crystal	functional	remark	result
Yb/BP(001) metal-semiconductor junction	r2SCAN with HSE06 band edges	this method failed a lab check: a barrier's change between two contacts on one III–V crystal; this method failed a lab check: a barrier's change between two nitrides or other such compounds on Si or Ge	electron barrier 0.77 eV; hole barrier 1.18 eV
Cmcm Fe3Al2Si4(021) on Fm-3m NaF(100)	r2SCAN+rVV10	this method failed a lab check: work of separation	work of separation 0.56 J/m²
PdCoO2(01-12)/cubic GaN(110) interface	r2SCAN+rVV10	-	shortest distance across 1.90 Å; interface dipole 0.23 eV
SiC(110) [F-43m]/ScNiBi(110) interface	r2SCAN+rVV10	-	work of separation 2.58 J/m²; shortest distance across 2.02 Å; interface dipole 1.08 eV
Fm-3m Pt(100) on P42/m PdS(001)	r2SCAN+rVV10 with HSE06 band edges	this method failed a lab check: a barrier's change between two metals on one substrate	electron barrier -0.08 eV; hole barrier 0.96 eV
β-W(111)/Ge(111) interface	r2SCAN+rVV10	this method failed a lab check: work of separation	work of separation 3.86 J/m²
AgAlTe2(110)/PbSe(110) interface	r2SCAN+rVV10	-	work of separation 0.81 J/m²; shortest distance across 2.38 Å; interface dipole 0.64 eV
WTeS on MoSTe	r2SCAN+rVV10	-	binding energy 18.25 meV/Å²; spacing 3.645 Å; interface dipole 0.149 eV
Cmc21 Ag2GeS3(100) on P61 In2Se3(10-10)	r2SCAN+rVV10 with HSE06 band edges	-	valence offset (film less substrate) -0.21 eV; conduction offset (film less substrate) -0.45 eV
P21/c HfO2(10-1) on Pm-3m NiAl(110)	r2SCAN+rVV10	an idealized interface; this method failed its lab check	inverse interface capacitance with frozen ions 0.6 m²/F; added equivalent oxide thickness with frozen ions 0.2 Å
hexagonal MoS2(0001)/Nb2Se9(010) interface	r2SCAN+rVV10	-	work of separation 0.23 J/m²; shortest distance across 3.25 Å; interface dipole 0.11 eV
MoP on 3C-SiC(001)	DFT (r2SCAN)	-	interface energy 1.50 J/m²
WC(10-10)/TaC(100) interface	r2SCAN+rVV10	-	work of separation 2.45 J/m²; shortest distance across 1.57 Å; contact potential 1.86 eV
Ta/Ga2AsSb(110) metal-semiconductor junction	DFT (r2SCAN)	-	interface energy 0.73 J/m²
MoSi2/Si(110) metal-semiconductor junction, with Pd segregation	r2SCAN with HSE06 band edges	this method failed its lab check	electron barrier 0.70 eV; hole barrier 0.42 eV
Zr3Au/BP(110) metal-semiconductor junction	DFT (r2SCAN)	-	interface energy 0.35 J/m²
monoclinic HfO2(10-1)/Te2O5(001) interface	r2SCAN+rVV10	-	work of separation 1.29 J/m²; shortest distance across 1.94 Å; interface dipole -1.35 eV
TiIr3(110) on a HgCdTe2(100) [zincblende (110)] substrate	r2SCAN+rVV10 with HSE06 band edges	this method failed a lab check: a barrier's change between two metals on one substrate	electron barrier -0.31 eV; hole barrier 0.74 eV
ZnGeAs2(110)/BeTe(110) junction	r2SCAN+rVV10 with dielectric-dependent hybrid r2SCAN band edges	not checked against measurements	valence offset (film less substrate) 0.52 eV; conduction offset (film less substrate) -1.23 eV
PdCu/CdSe(0001) metal-semiconductor junction	DFT (r2SCAN)	-	interface energy 0.52 J/m²
monoclinic MoO2(010)/hexagonal MoTe2(0001) interface	r2SCAN+rVV10	-	shortest distance across 3.20 Å; interface dipole 1.30 eV
film of La0.7Lu0.3O1.09N0.27 on GaN	r2SCAN with hybrid band edges	a learned potential made the glass	hole barrier -0.519 eV
Cc Cu2SiS3(010) on I41/amd TiO2(101)	r2SCAN+rVV10	-	work of separation 1.23 J/m²; shortest distance across 1.66 Å; interface dipole 0.19 eV
ScSi/InAlAs2(001) metal-semiconductor junction	r2SCAN with HSE06 band edges	this method failed a lab check: a barrier's change between two contacts on one III–V crystal; this method failed a lab check: a barrier's change between two nitrides or other such compounds on Si or Ge	electron barrier 0.27 eV; hole barrier 1.09 eV